Computed values

Formula  Space group  Functional  Result  measured
Al2VSi2O8  P-3  r2SCAN+U  crystal density 3.14 g/cm3; energy relative to competing phases 37 meV/atom  -
Ge2O3  P21/c  r2SCAN+U  crystal density 5.32 g/cm3  -
SrBiVO5  P1  r2SCAN+rVV10  crystal density 5.89 g/cm3; energy of cohesion 5.49 eV atom⁻¹  -
Mo5Si2  P-1  DFT (r2SCAN)  crystal density 8.76 g/cm3; energy relative to competing phases 67 meV/atom; energy of cohesion 5.64 eV atom⁻¹; N(E_F) 0.51 per eV per atom  -
SrIr5Ge3  P21/m  DFT (r2SCAN)  crystal density 14.23 g/cm3; energy relative to competing phases 48 meV/atom; energy of cohesion 5.88 eV atom⁻¹; N(E_F) 0.39 per eV per atom  -
YBi2SbTe6  R3m  r2SCAN+rVV10  crystal density 6.76 g/cm3; energy relative to competing phases 17 meV/atom; energy of cohesion 3.30 eV atom⁻¹  -
Ga2GeSi2Te3  R3m  optB86b-vdW  crystal density 4.86 g/cm3; energy relative to competing phases 49 meV/atom  -
Cs2K7Ti4HF26  Cm  DFT (r2SCAN)  crystal density 2.96 g/cm3; energy relative to competing phases 51 meV/atom; energy of cohesion 4.66 eV atom⁻¹  -
Al4As2Se3  C2  r2SCAN+rVV10  crystal density 3.82 g/cm3; energy relative to competing phases 8 meV/atom; energy of cohesion 4.06 eV atom⁻¹  -
RuB2-type OsB2  -  DFT (r2SCAN)  crystal density 12.82 g/cm3; energy relative to competing phases -4 meV/atom; energy of cohesion 7.07 eV atom⁻¹; N(E_F) 0.18 per eV per atom  density = 12.83 g/cm³ (orthorhombic, theoretical density)
Y3CuTe5  Pbam  DFT (r2SCAN)  crystal density 5.24 g/cm3; energy relative to competing phases 64 meV/atom; energy of cohesion 4.43 eV atom⁻¹  -
ZrSbAs  Pnnm  r2SCAN+rVV10  crystal density 7.25 g/cm3; energy relative to competing phases 111 meV/atom; energy of cohesion 4.74 eV atom⁻¹; N(E_F) 0.19 per eV per atom  -
Al4SiC2  P3  DFT (r2SCAN)  crystal density 2.83 g/cm3; energy relative to competing phases 136 meV/atom; energy of cohesion 4.92 eV atom⁻¹; N(E_F) 0.24 per eV per atom  -
AlCr2TiN4  P4/mmm  DFT (r2SCAN)  crystal density 5.48 g/cm3; energy relative to competing phases 86 meV/atom; energy of cohesion 5.54 eV atom⁻¹; N(E_F) 0.19 per eV per atom  -
Co2BeSi  Fm-3m  DFT (r2SCAN)  crystal density 6.85 g/cm3; energy relative to competing phases -53 meV/atom; energy of cohesion 4.98 eV atom⁻¹; N(E_F) 0.28 per eV per atom  -
NiMnTi2N4  Pmmn  DFT (r2SCAN)  crystal density 5.16 g/cm3; energy relative to competing phases 115 meV/atom; energy of cohesion 5.58 eV atom⁻¹; N(E_F) 0.23 per eV per atom  -